Task: estimate the RPBE//rev-vdW-DF2 result for the reaction TiF4(g) + 3 SiH4(g) → TiSi2(s) + SiF4(g) + 6 H2(g) (remark: this method missed its lab check, putting depositions too far uphill).
Answer: electronic reaction energy -0.51 eV, reaction free energy with each gas at 1 bar (200 °C) -1.91 eV, reaction free energy with each gas at 1 bar (300 °C) -2.17 eV and reaction free energy with each gas at 1 bar (400 °C) -2.44 eV

Task: estimate the rev-vdW-DF2 result for WF6(g) + 6 SiH(CH3)3(g) → W(s) + 6 SiF(CH3)3(g) + 3 H2(g) (remark: this method missed its lab check, putting depositions too far uphill).
Answer: electronic reaction energy -5.57 eV, reaction free energy with each gas at 1 bar (200 °C) -6.76 eV, reaction free energy with each gas at 1 bar (300 °C) -6.98 eV and reaction free energy with each gas at 1 bar (400 °C) -7.22 eV

Task: estimate the rev-vdW-DF2 result for the reaction Ni(CH2CHCH2)Cp(g) + 16 H2O(g) → Ni(s) + 8 CO2(g) + 21 H2(g) (remark: this method missed its lab check, putting depositions too far uphill).
Answer: electronic reaction energy 6.06 eV, reaction free energy with each gas at 1 bar (200 °C) -3.46 eV, reaction free energy with each gas at 1 bar (300 °C) -4.69 eV and reaction free energy with each gas at 1 bar (400 °C) -5.97 eV

Q: What does RPBE//rev-vdW-DF2 give for the reaction 2 Ni(dmap)2(g) + 9/2 [AlH(CH3)2]2(g) → Ni2Al3(s) + 6 Al(CH3)3(g) + 4 CH3N(CH3)CH2C(CH3)O(g) + 13/2 H2(g) (dmap: 1-dimethylamino-2-propoxide) (remark: this method missed its lab check, putting depositions too far uphill)?
A: The electronic reaction energy is -0.24 eV, the reaction free energy with each gas at 1 bar (200 °C) is -8.98 eV, the reaction free energy with each gas at 1 bar (300 °C) is -10.59 eV and the reaction free energy with each gas at 1 bar (400 °C) is -12.20 eV.

Q: What does RPBE//rev-vdW-DF2 give for the reaction 1/2 [Cu(Me-amd)]2(g) + 1/4 O3(g) → Cu(s) + 3/4 HMe-amd(g) + 1/4 CH3NC(CH3)NCO(g) + 1/4 O2(g) (HMe-amd: N,N'-dimethylacetamidine, Me-amd: N,N'-dimethylacetamidinate) (remark: this method missed its lab check, putting depositions too far uphill)?
A: The electronic reaction energy is -1.18 eV, the reaction free energy with each gas at 1 bar (200 °C) is -1.66 eV, the reaction free energy with each gas at 1 bar (300 °C) is -1.76 eV and the reaction free energy with each gas at 1 bar (400 °C) is -1.85 eV.